DFT results

Calculations on SiClF2* ⟶ SiF2* + Cl* at the Ni-terminated (100) facet of δ-phase Ni2Si (lattice constants b < a < c) with rev-vdW-DF2 yield a length of the breaking Si-Cl bond in the transition state of 2.93 angstrom, a transition-state imaginary-mode wavenumber with immobile slab atoms, sign dropped of 91 cm^-1, a net atomic Bader charges summed over the adsorbate in the transition state of -0.18 e and a ZPE correction to the forward barrier of -0.02 eV.

With rev-vdW-DF2, we obtain for the loss of chlorine from SiClN(C(CH3)(NCH3))(CH3)* to yield SiN(C(CH3)(NCH3))(CH3)* and Cl* on the Si-terminated (011) facet of IrSi (Miller indices for a unit cell with b < a < c) (remark: the saddle has no imaginary mode on a rigid slab) a length of the breaking Si-Cl bond in the transition state of 2.31 angstrom, a net atomic Bader charges summed over the adsorbate in the transition state of 0.17 e and a ZPE correction to the forward barrier of -0.02 eV.

With rev-vdW-DF2, we obtain for loss of one Cl atom from adsorbed SiCl4 to the surface, forming SiCl3* and Cl*, on Si-terminated MoSi2(112) in the tetragonal phase a length of the breaking Si-Cl bond in the transition state of 2.16 angstrom, a transition-state imaginary-mode wavenumber with immobile slab atoms, sign dropped of 148 cm^-1, a net atomic Bader charges summed over the adsorbate in the transition state of -0.30 e and a ZPE correction to the forward barrier of -0.03 eV.

With rev-vdW-DF2, we obtain for the reaction SiClCH3* → SiCH3* + Cl* on Co/Si-terminated CoSi(100) a length of the breaking Si-Cl bond in the transition state of 2.74 angstrom, a transition-state imaginary-mode wavenumber with immobile slab atoms, sign dropped of 35 cm^-1, a net atomic Bader charges summed over the adsorbate in the transition state of -0.10 e and a ZPE correction to the forward barrier of -0.02 eV.

With rev-vdW-DF2, we obtain for Cl atom transfer from adsorbed SiCl2 to the Si-terminated NiSi2(111) surface, leaving SiCl* a length of the breaking Si-Cl bond in the transition state of 2.41 angstrom, a transition-state imaginary-mode wavenumber with immobile slab atoms, sign dropped of 92 cm^-1, a net atomic Bader charges summed over the adsorbate in the transition state of -0.38 e and a ZPE correction to the forward barrier of -0.02 eV.

With rev-vdW-DF2, we obtain for Cl atom transfer from adsorbed SiCl3CH3 to the Si-terminated NbSi2(10-12) surface, leaving SiCl2CH3* a length of the breaking Si-Cl bond in the transition state of 2.22 angstrom, a transition-state imaginary-mode wavenumber with immobile slab atoms, sign dropped of 107 cm^-1, a net atomic Bader charges summed over the adsorbate in the transition state of -0.27 e and a ZPE correction to the forward barrier of -0.01 eV.

Calculations on the reaction SiClF* → SiF* + Cl* on Si-terminated C54-TiSi2(111) with rev-vdW-DF2 (remark: the saddle has no imaginary mode on a rigid slab; the surface itself rearranges) yield a length of the breaking Si-Cl bond in the transition state of 2.48 angstrom, a net atomic Bader charges summed over the adsorbate in the transition state of -0.66 e and a ZPE correction to the forward barrier of -0.02 eV.

With rev-vdW-DF2, we obtain for Cl atom transfer from adsorbed SiCl3N(CH3)2 to the Si-terminated Mo3Si(110) surface, leaving SiCl2N(CH3)2* a length of the breaking Si-Cl bond in the transition state of 2.13 angstrom, a transition-state imaginary-mode wavenumber with immobile slab atoms, sign dropped of 69 cm^-1, a net atomic Bader charges summed over the adsorbate in the transition state of -0.19 e and a ZPE correction to the forward barrier of 0.00 eV.

With rev-vdW-DF2, we obtain for loss of one Cl atom from adsorbed SiCl3F to the surface, forming SiCl2F* and Cl*, on Si-terminated WSi2(112) in the tetragonal phase (remark: DFT didn't follow the whole path; the saddle is mainly another motion than the bond's breaking) a length of the breaking Si-Cl bond in the transition state of 2.22 angstrom, a transition-state imaginary-mode wavenumber with immobile slab atoms, sign dropped of 40 cm^-1, a net atomic Bader charges summed over the adsorbate in the transition state of -0.54 e and a ZPE correction to the forward barrier of -0.03 eV.

With rev-vdW-DF2, we obtain for the reaction SiCl* + H* → HCl* + Si* on Ru/Si-terminated CsCl-type RuSi(110) a length of the breaking Si-Cl bond in the transition state of 2.68 angstrom, a chlorine-hydrogen distance in the activated complex (bond being formed) of 1.49 angstrom, a transition-state imaginary-mode wavenumber with immobile slab atoms, sign dropped of 421 cm^-1, a net atomic Bader charges summed over the adsorbate in the transition state of 0.36 e and a ZPE correction to the forward barrier of -0.09 eV.

Calculations on the reaction Si2Cl6* → SiCl2SiCl3* + Cl* on Si-terminated CoSi2(111) precovered with 2.0 Co(Cp) per nm² (in-plane cell area 1.49 nm²) with rev-vdW-DF2 (remark: the barrier may be too low, as DFT didn't follow the whole path) yield a length of the breaking Si-Cl bond in the transition state of 2.62 angstrom, a transition-state imaginary-mode wavenumber with immobile slab atoms, sign dropped of 108 cm^-1, a net atomic Bader charges summed over the adsorbate in the transition state of -0.89 e and a ZPE correction to the forward barrier of -0.06 eV.

Calculations on the reaction SiClCH3* → SiCH3* + Cl* on Ru(0001) with rev-vdW-DF2 yield a length of the breaking Si-Cl bond in the transition state of 2.50 angstrom, a transition-state imaginary-mode wavenumber with immobile slab atoms, sign dropped of 80 cm^-1, a net atomic Bader charges summed over the adsorbate in the transition state of 0.18 e and a ZPE correction to the forward barrier of -0.01 eV.

With rev-vdW-DF2, we obtain for the reaction SiHCl* → SiH* + Cl* on Si-terminated MnP-type RhSi(011) (axes b < a < c) a length of the breaking Si-Cl bond in the transition state of 3.16 angstrom, a transition-state imaginary-mode wavenumber with immobile slab atoms, sign dropped of 101 cm^-1, a net atomic Bader charges summed over the adsorbate in the transition state of 0.04 e and a ZPE correction to the forward barrier of -0.04 eV.

Calculations on the reaction SiHCl* → SiH* + Cl* on Co(0001) with rev-vdW-DF2 yield a length of the breaking Si-Cl bond in the transition state of 2.44 angstrom, a transition-state imaginary-mode wavenumber with immobile slab atoms, sign dropped of 91 cm^-1, a net atomic Bader charges summed over the adsorbate in the transition state of -0.01 e and a ZPE correction to the forward barrier of -0.01 eV.

Calculations on the decomposition of adsorbed SiCl2I to adsorbed SiClI and adsorbed Cl on silicon-terminated HfSi(210) (indexed with b < c < a) with rev-vdW-DF2 yield a length of the breaking Si-Cl bond in the transition state of 2.98 angstrom, a transition-state imaginary-mode wavenumber with immobile slab atoms, sign dropped of 70 cm^-1, a net atomic Bader charges summed over the adsorbate in the transition state of -0.90 e and a ZPE correction to the forward barrier of -0.01 eV.

Calculations on SiHCl3* → SiHCl2* + Cl* on Si-precovered Ni/Si-terminated NiSi(111) (2.6 Si/nm²) (in-plane cell area 1.16 nm²) with rev-vdW-DF2 yield a length of the breaking Si-Cl bond in the transition state of 2.27 angstrom, a transition-state imaginary-mode wavenumber with immobile slab atoms, sign dropped of 165 cm^-1, a net atomic Bader charges summed over the adsorbate in the transition state of -0.33 e and a ZPE correction to the forward barrier of -0.05 eV.

Calculations on the dissociation of adsorbed SiCl3CH3 into adsorbed SiCl2CH3 and Cl on Ir(111) with rev-vdW-DF2 yield a length of the breaking Si-Cl bond in the transition state of 2.14 angstrom, a transition-state imaginary-mode wavenumber with immobile slab atoms, sign dropped of 96 cm^-1, a net atomic Bader charges summed over the adsorbate in the transition state of 0.07 e and a ZPE correction to the forward barrier of -0.01 eV.